Q: What does HSE06 give for NbSbO5 (space group P-1, triclinic)?
A: The E_form is -2.0 eV per atom.

Task: estimate the r2SCAN result for Mg2AlO2(BO3) (space group Pbam).
Answer: E_form -3.0 eV per atom